Simulation summary

formula	functional	Ta-H distance (new bond, first product) [Å]	Mayer bond order of the new Ta-H bond in the first product	first product's Hirshfeld charge on tantalum [e]	r_H–Br (new bond in product 2) [Å]	Mayer bond order (MBO) of the newly formed H–Br bond in the second product
gas-phase formation of TaH4Br and HBr from TaH3Br2 and H2 by protonolysis	ωB97X-D3(BJ)	1.76	0.97	0.56	1.42	0.99